When ordered SnPtS3.5Te0.5 (space group Cm) (+1.8% shear strain between [001] and [010]) is calculated with HSEsol, the calculated minimum direct energy gap is 1.416 eV. We ran r2SCAN0 on magnesium gallium oxide (MgGa2O4) (space group Cmcm) and found that its calculated minimum direct energy gap is 6.395 eV.